We ran MACE-MPA-0 (machine-learned potential) on the Ta-Ru compound Ta3Ru [P4/mmm, No. 123] (-1.5% biaxial strain parallel to (001)) and found that its average volume per atom is 16.8 A^3/atom.